- zinc(II) oxide, Sn–Sn defect pair (Sn(Zn)–Sn(Zn)): PBE0 (remark: Sn_Zn–Sn_Zn(+4) may not be converged) trap level E_t − E_v (2+/4+) 1.88 eV
- aluminum nitride, B–N defect pair (B(Al)–N(i)): PBE0 (remark: the host may rearrange around B_Al–N_i(-3); B_Al–N_i(-3) may not be converged) trap level E_t − E_v (3-/-) 5.49 eV